Crystal	Space group	Case	Method	Remark	Fermi contact term for ⁶⁹Ga [MHz]	b(⁶⁹Ga) (axial hf term, A∥ = a + 2b) [MHz]
wurtzite GaN	P63mc	S on N's site next to a vacancy of Ga, charge +1, spin 3/2, about C3v symmetry, nucleus: Ga with 4 N at 1.94 to 1.95 Å, 3.49 Å from the atom with the most spin, mean of 3 alike	hybrid DFT (HSE06)	the ground state is unsure; the isotropic part lacks core polarization	-2.32	0.19
beta-Ga2O3	C2/m	Fe on Ga's site next to interstitial H, charge 0, spin 2, on the Ga site with 6 O at a mean 2.00 Å, about C1 symmetry, nucleus: Ga with 4 O at 1.81 to 1.86 Å, 3.38 Å from the atom with the most spin	hybrid DFT (HSE06)	the isotropic part lacks core polarization	9.51	0.68